Calculated properties

Ru(Me-amd)2(CO)2 adsorbed on Ru(10-15) precovered with 5.9 O per nm², 1.69 nm² cell, Me-amd: N,N'-dimethylacetamidinate by optB88-vdW//rev-vdW-DF2 (remark: the same calculation in rev-vdW-DF2 missed its lab check on clean surfaces; the layer rearranges into a higher form than its reference, and a lower one may exist; an adsorbed state may be short-lived; the search may have missed a lower arrangement of the layer; it binds differently on the clean surface) -> E_ads − E_ads(clean surface), positive if weaker 1.61 eV